DFT-HSE06 gives B_Mg-F_O in rocksalt MgO (charge -1, spin 1/2, about Cs symmetry, nucleus: O with 5 Mg at 1.98 to 2.06 Å, 3.24 Å from the atom with the most spin) an isotropic ¹⁷O hyperfine coupling a of -8.78 MHz, an axial ¹⁷O hyperfine coupling b (A∥ = a + 2b) of -1.34 MHz, a quadrupole coupling eQVzz/h of ¹⁷O of 1.53 MHz, a field-gradient asymmetry η of 0.12, a net spin on the atom (in its Voronoi cell) of 0.014 electrons and a net s spin on the atom (in its PAW sphere) of 0.001 electrons.
PBEsol on HSE06 geometries gives the Co_Ge defect in tetragonal GeO₂ (charge 0, spin 1/2, about D2h symmetry, nucleus: O with 2 Ge at 1.86 to 1.91 Å and 1 Co at 1.87 Å, 1.87 Å from the atom with the most spin, mean of 4 alike) an isotropic ¹⁷O hyperfine coupling a of -2.43 MHz, an axial ¹⁷O hyperfine coupling b (A∥ = a + 2b) of 5.04 MHz, a quadrupole coupling eQVzz/h of ¹⁷O of 8.01 MHz and a net spin on the atom (in its Voronoi cell) of 0.036 electrons.
r²SCAN on HSE06 geometries predicts that Sn_Si-Cuᵢ in alpha-quartz SiO₂ [P3₂21] (charge +2, spin 1/2, about C1 symmetry, nucleus: O with 2 Si at 1.65 to 1.67 Å and 1 Cu at 2.22 Å, 2.22 Å from the atom with the most spin) (remark: in a test radical the isotropic part was over 25% off the all-electron value) has an isotropic ¹⁷O hyperfine coupling a of -24.0 MHz and an axial ¹⁷O hyperfine coupling b (A∥ = a + 2b) of -8.36 MHz.
r²SCAN on HSE06 geometries gives Al_Ti-Hᵢ in tetragonal TiSrO₃ [I4/mcm] (charge +1, spin 1/2, about C1 symmetry, nucleus: O with 1 H at 1.82 Å, 1 Al at 1.89 Å, 1 Ti at 2.22 Å and 3 Sr at 2.71 to 2.86 Å, 2.37 Å from the atom with the most spin) (remark: some of the distortion may be the host's own; in a test radical the isotropic part was over 25% off the all-electron value) an isotropic ¹⁷O hyperfine coupling a of -59.9 MHz and an axial ¹⁷O hyperfine coupling b (A∥ = a + 2b) of -61.1 MHz.
DFT-HSE06 gives C on O's site next to Sn on Hf's site in monoclinic HfO2 [P21/c] (charge -1, spin 1/2, on the O site with 4 Hf at a mean 2.20 Å, about C1 symmetry, nucleus: O with 3 Hf at 2.08 to 2.26 Å and 1 Sn at 2.34 Å, 2.71 Å from the atom with the most spin) (remark: this charge is never the stable one) an isotropic ¹⁷O hyperfine coupling a of -14.1 MHz, an axial ¹⁷O hyperfine coupling b (A∥ = a + 2b) of -4.09 MHz, a quadrupole coupling eQVzz/h of ¹⁷O of -1.12 MHz, a field-gradient asymmetry η of 0.22, a net spin on the atom (in its Voronoi cell) of 0.025 electrons and a net s spin on the atom (in its PAW sphere) of 0.002 electrons.
DFT-HSE06 predicts that Fe on Ga's site next to S on O's site in beta-Ga2O3 [C2/m] (charge 0, spin 5/2, on the O site with 3 Ga at a mean 1.91 Å and the Ga site with 6 O at a mean 2.00 Å, about C1 symmetry, nucleus: O with 3 Ga at 1.86 to 2.10 Å and 1 Fe at 2.01 Å, 2.01 Å from the atom with the most spin) has an isotropic ¹⁷O hyperfine coupling a of -9.22 MHz, an axial ¹⁷O hyperfine coupling b (A∥ = a + 2b) of -2.61 MHz, a quadrupole coupling eQVzz/h of ¹⁷O of -2.60 MHz, a field-gradient asymmetry η of 0.32, a net spin on the atom (in its Voronoi cell) of 0.094 electrons and a net s spin on the atom (in its PAW sphere) of 0.006 electrons.
DD-PBE0 on HSE06 geometries predicts that Cl_O-Mg_Zr in monoclinic ZrO₂ (charge 0, spin 1/2, on the O site with 3 Zr at a mean 2.09 Å, about C1 symmetry, nucleus: O with 3 Zr at 2.06 to 2.17 Å, 2.56 Å from the atom with the most spin) (remark: this charge is never the stable one) has an isotropic ¹⁷O hyperfine coupling a of -13.8 MHz, an axial ¹⁷O hyperfine coupling b (A∥ = a + 2b) of -14.8 MHz and a net spin on the atom (in its Voronoi cell) of 0.086 electrons.
DFT-HSE06 predicts that B on Si's site next to Y on Hf's site in HfSiO4 [I41/amd] (charge -1, spin 1/2, about Cs symmetry, nucleus: O with 1 B at 1.48 Å, 1 Hf at 2.20 Å and 1 Y at 2.44 Å, with the most spin) has an isotropic ¹⁷O hyperfine coupling a of -38.2 MHz, an axial ¹⁷O hyperfine coupling b (A∥ = a + 2b) of -77.8 MHz, a net spin on the atom (in its Voronoi cell) of 0.478 electrons, a net s spin on the atom (in its PAW sphere) of 0.008 electrons and a net p spin on the atom (in its PAW sphere) of 0.404 electrons.
r²SCAN on HSE06 geometries gives Ge_La-Ge_La in hexagonal La₂O₃ (charge -1, spin 1/2, about C1 symmetry, nucleus: O with 1 Ge at 1.82 Å and 3 La at 2.51 to 2.74 Å, 1.82 Å from the atom with the most spin) (remark: this charge is never the stable one; in a test radical the isotropic part was over 25% off the all-electron value) an isotropic ¹⁷O hyperfine coupling a of -55.4 MHz and an axial ¹⁷O hyperfine coupling b (A∥ = a + 2b) of -18.2 MHz.
DFT-HSE06 predicts that Zn_In-Fᵢ in bixbyite In₂O₃ [Ia-3] (charge -1, spin 1/2, on the In site with 6 O at a mean 2.18 Å, about C1 symmetry, nucleus: O with 3 In at 2.11 to 2.17 Å and 1 Zn at 2.28 Å, 2.63 Å from the atom with the most spin) has an isotropic ¹⁷O hyperfine coupling a of -18.9 MHz, an axial ¹⁷O hyperfine coupling b (A∥ = a + 2b) of -12.5 MHz, a net spin on the atom (in its Voronoi cell) of 0.070 electrons, a net s spin on the atom (in its PAW sphere) of 0.003 electrons and a net p spin on the atom (in its PAW sphere) of 0.064 electrons.
PBEsol on HSE06 geometries gives Si on Al's site next to Zr on Al's site in α-Al2O3 [R-3c] (charge -1, spin 1/2, about C1 symmetry, nucleus: O with 1 Si at 1.75 Å and 3 Al at 1.87 to 2.13 Å, 3.58 Å from the atom with the most spin) (remark: this charge is never the stable one) an isotropic ¹⁷O hyperfine coupling a of -22.5 MHz, an axial ¹⁷O hyperfine coupling b (A∥ = a + 2b) of -0.92 MHz, a quadrupole coupling eQVzz/h of ¹⁷O of 2.65 MHz and a net spin on the atom (in its Voronoi cell) of 0.011 electrons.
PBEsol on HSE06 geometries predicts that N_O-Y_Zr in hafnium zirconium oxide HfZrO₄ [Pc] (polar orthorhombic phase, Hf and Zr in alternate (001) planes, charge +3, spin 1/2, on the O site with 1 Hf and 2 Zr at a mean 2.11 Å, about C1 symmetry, nucleus: O with 1 N at 1.33 Å, 2 Hf at 2.24 to 2.25 Å and 1 Zr at 2.69 Å, 1.33 Å from the atom with the most spin) has an isotropic ¹⁷O hyperfine coupling a of -10.4 MHz, an axial ¹⁷O hyperfine coupling b (A∥ = a + 2b) of -36.6 MHz, a quadrupole coupling eQVzz/h of ¹⁷O of -10.8 MHz and a net spin on the atom (in its Voronoi cell) of 0.210 electrons.